We ran r2SCAN on Cu2Zn2VW3O16 (P2) and found that its volume is 10.5 Å³/atom.
We ran r2SCAN on WIr$_{6}$ (No. 176) and found that its volume is 14.4 Å³/atom.
When Lu$_{3}$AlC$_{3}$ (No. 62) is calculated with r2SCANh, the volume is 14.4 Å³/atom.
When Li$_{3}$GeTeSe$_{2}$ (No. 14) is calculated with r2SCAN+rVV10, the volume is 23.2 Å³/atom.